Simulation summary

At the rVV10 level, a sheet of orthorhombic CuGeO3 (Pmma) (1 layer) (remark: not the ground state) shows a largest spin moment on one atom of 0.623 μB.

At the HSE06 hybrid DFT level, a neutral native Hf interstitial in rhombohedral Hf$_2$CSn (R$\bar{3}$m) (28-atom host supercell, chemical potentials taken from the elemental phases) (remark: doubtful: it includes the strain energy of another functional's geometry) shows a formation energy of 4.82 eV.

At the vdW-DF3-opt2 level, the (001) surface plane of barite (BaSO$_4$) (7.1-Å-thick slab) shows an ionization potential of 6.87 eV.

According to HSE06 hybrid DFT, a neutral Cu-on-Mg antisite in SrMgCu2 (P63/mmc) (32-atom cell, from the pure elements) (remark: doubtful: it includes the strain energy of another functional's geometry) has a formation energy of 0.13 eV.

At the HSE06+D3(BJ) level, a neutral Hf interstitial in HfZrSSe3 (P2/m) (24-atom cell, from the pure elements) (remark: doubtful: it includes the strain energy of another functional's geometry) shows a formation energy of -1.46 eV.

At the DFT (PBEsol) level, hexagonal Ti$_4$RuAlN$_2$(11$\bar{2}$0) surface (P$\bar{6}$m2) (4.4-Å-thick slab) shows a surface energy of 2.56 J/m².

At the r2SCAN meta-GGA level, hexagonal LaScMn$_6$Rh$_6$P$_8$ (P$\bar{6}$m2) (remark: doubtful: it includes the strain energy of another functional's geometry) shows a formation energy of -0.77 eV per atom.

According to r2SCAN meta-GGA, the (010) surface of LaCoN3 (C2/m) (6.0 Å film) has a surface energy of 0.88 J/m².

According to rev-vdW-DF2, monoclinic In$_2$Al$_3$GaTe$_5$Se (Cm) has a hole mass (harmonic mean over directions) of 0.348 m_e and an energy of mixing from In2Ga4Te5Se and In2Al4Te5Se in the Cm structure of -9.105 meV/atom.

At the r2SCAN meta-GGA level, tetragonal NiCu(001) surface (I4$_1$/amd) (12.2-Å-thick slab) shows a net magnetic moment of 0.29 μB per atom.

According to PET-OMat-S (machine-learned potential), a neutral Mo vacancy (site 4 of 5) in WMo5C3 (Cm) (36-atom cell, from the pure elements) has a formation energy of 2.51 eV.

At the r2SCAN meta-GGA level, a Ni substitutional on Pd (next to 3 Ir and 9 Pd) in rhombohedral Ir$_2$Pd$_3$ (R$\bar{3}$m) (1-in-21 replacement) shows a lattice constant a of 2.738 Å, a lattice constant c of 33.44 Å, a mean distance from the doped site to its 12 nearest neighbours of 2.714 Å and a change in volume per atom of -0.711 %.

At the DFT (PBEsol) level, a neutral B-on-Co antisite in MgScCo4B4 (P4/mmm) (40-atom cell) shows a density of states within about 0.4 eV of the Fermi level of 0.475 states/eV per atom.

At the DFT (PBEsol) level, a neutral native Al interstitial in orthorhombic La$_2$AlSi (Amm2) (48-atom host supercell, chemical potentials taken from the elemental phases) shows a formation energy of 1.58 eV.

At the HSE06 hybrid DFT level, orthorhombic MgLaNO(100) surface (Pca2$_1$) (5.7-Å-thick slab) shows an electron affinity of 1.45 eV.

According to r2SCAN meta-GGA, a Sb substitutional on Ir in rhombohedral ZnIrF$_6$ (R$\bar{3}$) (1-in-4 replacement) has a net spin moment of the cell of 2 μB and a largest spin moment on one atom of 0.400 μB.

At the r2SCAN meta-GGA level, the (110) surface of RuO2 (P42/mnm) (9.5 Å film) shows a density of states within about 0.2 eV of the Fermi level of 0.680 states/eV per atom.

At the MACE-MPA-0 (machine-learned potential) level, a vanadium substitutional on Cr in hexagonal CrN$_2$ (P6$_3$/mmc) (1-in-18 replacement) shows a substitution energy of -1.70 eV.

According to HSE06 hybrid DFT, tetragonal ordered NbW$_{0.5}$Mo$_{0.5}$ (P4/mmm) has a density of states within about 0.4 eV of the Fermi level of 0.590 states/eV per atom.

According to r2SCAN+rVV10+SOC, tetragonal Pd$_4$AuZn$_5$(110) surface (P4/mmm) (6.1-Å-thick slab) has a work function of 4.65 eV.

According to vdW-DF-cx, In6SnP4As2Sb (C2) (close pair) (remark: doubtful: it includes the strain energy of another functional's geometry) has an interaction energy of the pair (negative for attraction) of -0.043 eV.

At the HSE06+D3(BJ) level, a neutral Zr-on-Pt antisite in Zr2PtS6 (P-3m1) (36-atom cell) shows a computed widest gap near the Fermi level of 1.208 eV and a computed gap between filled and empty levels of 1.208 eV.

At the HSE06 hybrid DFT level, HfCoAl (P-62m) shows a density of states within about 0.2 eV of the Fermi level of 0.504 states/eV per atom.

At the HSE12s level, monoclinic Ba$_6$Cu$_3$Al$_2$Ga$_{19}$ (P2) (well-separated dopants) (remark: doubtful: it includes the strain energy of another functional's geometry) shows an interaction energy of the pair (negative for attraction) of 0.121 eV.

At the DFT (PBEsol) level, tetragonal Ba$_2$GeO$_4$(001) surface (I4/mmm) (12.9-Å-thick slab) shows a surface energy of 0.36 J/m².

At the DFT (PBEsol) level, AgVO3 (Im-3) shows a formation energy of -1.59 eV per atom.

According to DFT (PBEsol), a Mo substitutional on Ge in tetragonal Mg$_2$GeO$_4$ (I4$_1$/amd) (1-in-4 replacement) has a net spin moment of the cell of 1.959 μB and a largest spin moment on one atom of 1.514 μB.

At the r2SCAN meta-GGA level, VFe2Pd2Pt4 (Cm) (remark: doubtful) shows a volume of 14.4 Å³ per atom.

At the DFT (PBEsol) level, a Bi substitutional on Se in tetragonal CdZn$_2$SSe$_2$ (I$\bar{4}$m2) (1-in-10 replacement) shows a substitution energy of 2.78 eV.

At the DFT-LDA level, a neutral H interstitial in Zr4C2NO (R-3m) (32-atom cell, from the pure elements) (remark: doubtful: it includes the strain energy of another functional's geometry) shows a formation energy of 0.32 eV.

At the HISS level, triclinic ZnIn$_4$Ga$_5$ (P1) (remark: doubtful) shows a density of states within about 0.4 eV of the Fermi level of 0.332 states/eV per atom.

At the HSE06 hybrid DFT level, rhombohedral BeCd$_2$ZnS$_4$ (R3m) shows a computed smallest direct gap of 2.655 eV.